DFT results

Q: What does r2SCAN+D3(BJ) give for NaLiGa2S4 (I-4) (remark: doubtful: it includes the strain energy of another functional's geometry)?
A: The alloy formation enthalpy from the I-42d parent compounds NaGaS2 and LiGaS2 is 21.98 meV atom⁻¹.

Q: What does GGA-PBEsol give for NaLi3Ga4S8 (P-4) (remark: doubtful: the cell and its end members may not have kept one structure)?
A: The alloy formation enthalpy from the I-42d parent compounds NaGaS2 and LiGaS2 is 16.23 meV atom⁻¹.